Simulation summary

cyclic CCCHCHCHCH adsorbed on the Mo(111) surface by r2SCAN+rVV10//rev-vdW-DF2 (remark: the same calculation in rev-vdW-DF2 missed its lab check) → formation energy (against CH4(g) and H2(g)) 5.69 eV
CCHCHCCHC adsorbed on Rh(111) precovered with 4.0 CO per nm², 1.01 nm² cell by RPBE//rev-vdW-DF2 (remark: the same calculation in rev-vdW-DF2 missed its lab check on clean surfaces) → formation energy (against CH4(g) and H2(g)) 8.52 eV, change in adsorption energy from the clean surface (positive if weaker) 0.19 eV
gas-phase reaction Co(MeCp)(C2H4)2 + H2 → CoH(C2H4)2 + MeCpH by ωB97M-V//PBE0-D3(BJ) (remark: not checked against measurements; spin-contaminated; the products need a change of spin; a lower saddle may have been missed; oxidative addition wasn't searched) → activation enthalpy at 298 K (one step, from separated reactants) 219.2 kJ/mol, Gibbs energy of activation at 298 K and 1 bar (one step, from separated reactants) 246 kJ/mol, Gibbs energy of activation at 500 K and 1 bar (one step, from separated reactants) 266 kJ/mol, Gibbs energy of activation at 700 K and 1 bar (one step, from separated reactants) 287 kJ/mol
aqueous conversion of [WO(O2)3]²⁻ (roughly pentagonal bipyramidal, singlet, ligand bound by 6 O) to [WO(HO2)(O2)2(OH)]²⁻ (pentagonal bipyramidal, singlet, ligand bound by 5 O, protonated at O), balanced by liquid water; ligand, in any protonation state: peroxide by ωB97M-V/SMD//B3LYP-D4 with no outer waters (remark: not checked against measurements) → standard Gibbs energy change at 25 °C 14.5 kJ/mol
Ir(111), with a quarter layer of O in fcc hollows (2×2), surface O atom (bonded to Ir, and to Si of the adsorbate; 0.8 Å above the adsorbate-free surface's top heavy atom) beside reacted trisilylamine (split into H4NSi3 (on Ir and O) and 5 × H (on Ir)), coverage 0.98 per nm² by r2SCAN+rVV10 (remark: other products may be lower) → bond length O-Ir 2.06 Å, bond length O-Si (to the adsorbate) 1.61 Å
(2×1)-reconstructed Si(100) surface with each dimer atom capped by a single H, band of the bend of SiH bonded to three Si (4 modes per cell) at the reacting site before the step Si-H* + HfI4 → Si-HfI3* + HI, cell area 1.2 nm² by GGA-PBEsol (remark: not checked against measurements) → infrared intensity (per cell, field normal to the surface) 0.3 km/mol
CH₃NH₂* dissociation to CH₂NH₂* + H* on Si-terminated RhSi(011), a MnP-type structure indexed with b < a < c by rev-vdW-DF2 → C-H distance in the transition state (breaking bond) 1.62 Å, magnitude of the transition state's imaginary frequency (rigid slab) 909 cm-1, net Bader charge on the adsorbate in the transition state -0.17 e, zero-point correction to the forward barrier -0.18 eV
gaseous RuOF2 by ωB97M-V//PBE0-D3(BJ) (remark: a ground state's spin is unsure) → ground-state spin multiplicity 1
gas-phase dissociation MoCl4(NMe2) → MoCl4 + NMe2 by r2SCAN-D4//ωB97X-D3(BJ) (remark: not checked against measurements) → bond dissociation energy at 0 K 1.79 eV
gaseous Al(N(CH3)2)2(EtCp), 10 Pa in 100 Pa N₂ by unimolecular rate theory on r2SCAN-D4//PBE0-D3(BJ) (remark: the same calculation in ωB97M-V missed its lab check on main-group rates) → log10 of an upper bound on the total one-step unimolecular decomposition rate in s⁻¹ (100 °C) -7.5, log10 of an upper bound on the total one-step unimolecular decomposition rate in s⁻¹ (200 °C) -3.2, log10 of an upper bound on the total one-step unimolecular decomposition rate in s⁻¹ (300 °C) -0.3, log10 of an upper bound on the total one-step unimolecular decomposition rate in s⁻¹ (400 °C) 2.0, temperature at which an upper bound on the total one-step unimolecular decomposition rate reaches 0.01 s⁻¹ 235 °C
high-temperature LaIr₂Si₂, r2SCAN-relaxed structure by LAK + Boltzmann transport with a constant mean free path (remark: the same calculation in r2SCAN missed its lab check; so anisotropic that a polycrystal's value can lie far from the mean) → ordinary weak-field Hall coefficient at 295 K (negative if electron-like) (field along a) 3.62 ×10⁻¹⁰ m³/C, ordinary weak-field Hall coefficient at 295 K (negative if electron-like) (field along c) 0.582 ×10⁻¹⁰ m³/C, ordinary weak-field Hall coefficient at 295 K (negative if electron-like) (averaged over directions) 2.61 ×10⁻¹⁰ m³/C
silicon carbide (P6₃mc), interstitial H at the C core of the Frank partial of vacancy type, 4H polytype, b = 1/4[0001], line direction ⟨11-20⟩, fault plane (0001), lowest-energy core found, one defect every 12.3 Å along the line by r²SCAN (remark: not checked against measurements) → transition level above the bulk valence band (+1/0, at the core) 1.18 eV, transition level above the bulk valence band (+1/-1, in the bulk) 1.35 eV